Computed values

Calculations on HfGe2N4 in I-42d with LDA (remark: doubtful: it includes the strain energy of another functional's geometry) yield an energy of mixing from Hf3N4 and Ge3N4 in the I-43d structure of 107.4 meV/atom.